First-principles data

LAK on r2SCAN geometries gives an In atom (bonded to 5 O and 1 H; to 5 O without the defect; 2.13 Å from the defect) at interstitial H (charge -1; as H on metal; nearest metals Ga at 1.6 Å, In at 2.1 Å, Zn at 2.6 Å, Zn at 3.2 Å and Zn at 3.3 Å) in InGaZnO4 (amorphous, quench rate = 3 K/ps) (remark: such values missed their lab check, which had only other elements; a learned potential made the glass; usually not the lowest form at this charge; includes a lasting rearrangement of the glass) a quadrupole coupling C_Q of ¹¹⁵In of 211 MHz.